DFT results

## Au₃Ag₇In₂ in No. 156, Pb_Ag (site 1 of 7), 1 in 28
hybrid DFT (HSE06) results
remark: doubtful: it includes the strain energy of another functional's geometry
substitutional energy: 0.34 eV

## (112̄0) SrAuBi surface in No. 186, 7.2 Å film
DFT-LDA results
remark: doubtful: it includes the strain energy of another functional's geometry
surface energy per unit area: 0.88 J m⁻²

## WMo2Ge6 in Fmmm
v2-sregTM results
D(E) averaged from about 0.2 eV below to about 0.2 eV above E_F: 0.192 states/eV per atom

## Li₇Mn₅O₁₂ in No. 10, Fe_Mn (site 1 of 3), 1 in 10
DFT (r2SCAN) results
remark: doubtful: the cell isn't fully relaxed
substitutional energy: 2.05 eV

## LiBaAlF₆ in No. 149, neutral V_F, 27-atom cell
hybrid DFT (HSE06) results
calculated widest gap in the density of states around E_F: 6.240 eV
calculated electronic gap between occupied and empty levels: 1.541 eV
total magnetic moment per cell: 1 μB
maximum local spin moment: 0.042 μB

## Mg2SiO4 in Fddd, (001) surface, 13.5 Å film
HISS results
electron affinity: 2.58 eV

## MoSi2-type Ti₂Pd, Ag_Pd, 1 in 9
DFT (PBEsol) results
D(E) averaged from about 0.4 eV below to about 0.4 eV above E_F: 0.784 states/eV per atom

## Sc₃ZnO in No. 176, neutral V_O, 30-atom cell
DFT (PBEsol) results
D(E) averaged from about 0.4 eV below to about 0.4 eV above E_F: 0.924 states/eV per atom

## RaFeTeO₆ in No. 149, neutral V_O, 27-atom cell, from the pure elements
DFT (PBEsol) results
remark: doubtful: the cell isn't fully relaxed
formation enthalpy: 2.60 eV

## (100) Rb₄OBr₂ surface in No. 139, 8.1 Å film
hybrid DFT (HSE06) results
electron affinity: 1.49 eV

## Y₂PtSi in No. 11
hybrid DFT (HSE06) results
D(E) averaged from about 0.2 eV below to about 0.2 eV above E_F: 0.199 states/eV per atom

## RuPtAl4 in R-3m, (11-20) surface, 6.2 Å film
AM05 results
D(E) averaged from about 0.2 eV below to about 0.2 eV above E_F: 0.499 states/eV per atom